According to rev-vdW-DF2, HF adsorbed on Mo(321) with an F precoverage of 10.8 nm⁻² (1.11 nm² cell) (remark: this method missed its lab check on clean surfaces; it binds differently on the clean surface) has a change in adsorption energy relative to the clean surface (positive = weaker binding) of 0.31 eV.
According to r2SCAN+rVV10//rev-vdW-DF2, RuH$_2$(PF$_3$)$_3$ adsorbed on the Ru(0001) surface precovered with 5.7 × 10^14 CO/cm² (1.59 nm² cell) (remark: the same calculation in rev-vdW-DF2 missed its lab check on clean surfaces; an adsorbed state may be short-lived) has a change in adsorption energy relative to the clean surface (positive = weaker binding) of 0.27 eV.